First-principles data

At the r2SCAN level, a neutral Sn-on-Bi antisite in Sn2BiSbSe5 (Cm) (36-atom cell) shows a mean outward displacement of first-shell atoms from the defect site of 0.028 Å and a largest displacement of a host atom of 0.164 Å. According to PBEsol, a V(Sn)^× center (next to 4 Si) in Sn3GeSi2 (I-4m2) (30-atom cell) has a mean outward displacement of first-shell atoms from the defect site of -0.824 Å and a largest displacement of a host atom of 2.654 Å. According to PBEsol, a V(O)^× center (site 5 of 5) in Fe2B2O5 (P-1) (36-atom cell) has a mean outward displacement of first-shell atoms from the defect site of -0.338 Å and a largest displacement of a host atom of 0.490 Å. At the r2SCAN+D3(BJ) level, a S(Sn)^× center (site 1 of 4) in Sn4S7Te (Pm) (24-atom cell) shows a mean outward displacement of first-shell atoms from the defect site of -0.003 Å and a largest displacement of a host atom of 0.455 Å. At the r2SCAN level, a V(Mg)^× center (next to 10 Mg and 2 Ni) in Mg5Ni (P-62m) (36-atom cell) shows a mean outward displacement of first-shell atoms from the defect site of -0.114 Å and a largest displacement of a host atom of 0.866 Å. According to PBEsol, a neutral Hf vacancy (site 2 of 4) in a sheet of Hf4ZrSTe9 (30-atom cell) (remark: doubtful: the cell, or its vacuum, may be too small for this result) has a mean outward displacement of first-shell atoms from the defect site of 0.026 Å and a largest displacement of a host atom of 0.599 Å. According to r2SCAN, a neutral Al vacancy (site 6 of 8) in IrRh2Al8 (P1) (33-atom cell) has a mean outward displacement of first-shell atoms from the defect site of -0.115 Å and a largest displacement of a host atom of 0.586 Å. At the r2SCAN level, a V(Ti)^× center (site 1 of 2) in Al4Ti3C6 (R-3m) (52-atom cell) shows a mean outward displacement of first-shell atoms from the defect site of 0.089 Å and a largest displacement of a host atom of 0.089 Å. According to r2SCAN, a V(Pd)^× center (site 2 of 3) in Pd5CuSn2 (Pbam) (32-atom cell) has a mean outward displacement of first-shell atoms from the defect site of -0.041 Å and a largest displacement of a host atom of 0.111 Å. According to r2SCAN, an As(Ta)^× center in TaNb5AsP5 (P1) (48-atom cell) has a mean outward displacement of first-shell atoms from the defect site of 0.066 Å and a largest displacement of a host atom of 0.110 Å. According to r2SCAN, a P(As)^× center in In3PAsSb (P-4m2) (24-atom cell) has a mean outward displacement of first-shell atoms from the defect site of -0.059 Å and a largest displacement of a host atom of 0.067 Å. At the r2SCAN level, a V(Mg)^× center in Mg2Ag5Cu (Pbam) (32-atom cell) shows a mean outward displacement of first-shell atoms from the defect site of -0.047 Å and a largest displacement of a host atom of 0.231 Å.